crystal; symmetry; system; method; remark; dislocation binding energy of the defect with charge 0, positive if attractive [eV]
Si; Fd-3m; interstitial S at the 90° Shockley partial, Burgers vector 1/6⟨112⟩, line along ⟨110⟩, glide plane (111), core structure: glide set, with the double-period reconstruction, one defect per 15.4 Å of line; r2SCAN; this method missed its lab check; 1.89